Simulation summary

- NaMgIrH6 (F-43m), neutral Na antisite on the Mg site (Na_Mg), supercell size: 36 atoms: mTASK total spin magnetic moment of the cell 1 Bohr magnetons, largest single-site spin moment (m_max) 0.183 Bohr magnetons